DFT results

a Si dangling bond (backed by three O) near the interface of nitrided SiO2 on Si0.75Ge0.25(110) strained to Si (6.1 Å into the amorphous SiO2 from interface 1, total charge 0, reaction: Si• + H2 → Si-H + H) was studied in LC-ωPBE + transition-state theory with a kT/h prefactor (remark: one path at one site in one model; the same calculation in HSE06 missed its lab check), where its log10 of the ZPE-corrected forward rate constant in s⁻¹ at 125 °C equals 7.8, its log10 of the ZPE-corrected forward rate constant in s⁻¹ at 400 °C equals 10.1, its zero-point-corrected log10 of the reverse reaction rate in s⁻¹ at 125 °C equals 10.6 and its zero-point-corrected log10 of the reverse reaction rate in s⁻¹ at 400 °C equals 11.8.

Within r²SCAN, an O atom (neighbours Ga at 1.87 Å (which has 4 O), Ga at 1.89 Å (4 O), Zn at 2.10 Å (4 O); 2.52 Å from the defect) at an O vacancy holding one H (charge -1; as H on metal; the missing O was bonded to 2 Ga and 1 Zn; nearest metals Zn at 1.2 Å, Ga at 1.8 Å, Ga at 2.2 Å, Zn at 3.1 Å and Zn at 3.6 Å) in amorphous indium gallium zinc oxide with an atomic ratio of In:Ga:Zn = 1:3:2 (remark: not checked against measurements; a learned potential made the glass; metals trap two of the electrons, and in HSE06 such forms are almost never as stable as charge +1; includes a lasting rearrangement of the glass; without the cell's charged background, about 0.2 eV higher per unit of positive charge; with the core hole its sign may differ) is found to have a ΔEB(O 1s, initial state) with respect to the pristine-film O average of 0.16 eV and an initial-state O 1s core-level binding energy shift relative to the same atom in the defect-free structure of 0.96 eV.

Within r²SCAN+rVV10, Co cluster with 2 atoms on Cu(111) (lowest flat-lying form) is found to have a shortest Co-Co distance in the cluster of 2.37 Å, a shortest interatomic distance to Cu in the surface of 2.37 Å, a Q_Bader of the cluster of 0.30 e, a Hirshfeld net spin population N↑ − N↓ of the cluster of 4.2 μB and a cluster/support interaction energy with the isolated cluster kept at its adsorbed geometry (positive for attraction) of 4.75 eV.

Within ωB97X-D3(BJ), the gas-phase reaction Si(OCH3)3(CH2CH2CH3) + Si(O)(OSiH3)3 → Si(OCH3)3(CH2CH2CH2) + Si(OH)(OSiH3)3 (second reactant: a molecular model of a non-bridging oxygen, which is an Si-O radical; surface modeled: silica) is found to have an entropy change of the reaction at 298 K and 1 bar of 1.7 J/(mol K) and a ΔZPE_rxn of -8.7 kJ mol⁻¹.